First-principles data

| Formula | System | Functional | Remark | ¹¹⁵In C_Q [MHz] | EFG asymmetry parameter η |
|---|---|---|---|---|---|
| am-InGaZnO<sub>4</sub> | In atom (neighbours O at 2.05, 2.11, 2.15, 2.17 and 2.20 Å; nearest metal Zn at 3.01 Å; 2.26 Å from the defect) at an O vacancy (charge +2; the missing O was bonded to 2 In, 1 Ga and 1 Zn; nearest metals In at 2.3 Å, In at 2.3 Å, Zn at 2.5 Å, Ga at 2.9 Å and Ga at 3.2 Å) | LAK on r²SCAN geometries | such values missed their lab check, which had only other elements; a learned potential made the glass | 317 | 0.60 |